DFT results

Compound & Symmetry & Case & Method & Remark & Result \\
\hline
InCo7 & No. 225 & - & DFT-PBEsol & - & K_0 196 GPa \\
Cu2LaGeSi & No. 107 & - & DFT-HSE06 & - & lowest zone-center optical phonon frequency (negative if imaginary) 83.03 cm^-1 \\
AuRb2Cl & No. 123 & - & BEEF-vdW & - & θ_D from the mean sound velocity 128.2 K \\
NaLiScMnSe4 & P2/m & - & M06-SX & - & total magnetic moment per atom 0.50 Bohr magnetons per atom \\
Ta2W2Cu & C2/m & - & r²SCAN+SOC & - & formation energy per atom 0.20 eV/atom \\
LaAu5Zn & I-4m2 & - & DFT-HSE06 & - & volume 19.7 Å³/atom \\
HfTaPt10 & C2/m & -3% biaxial strain in the (001) plane, other dimensions held & DFT-r2SCAN & without LO-TO splitting & highest optical phonon frequency at Γ 213 cm^-1 \\
Hf4GeC2S & No. 187 & - & DFT-PBEsol & - & formation energy per atom -1.16 eV/atom \\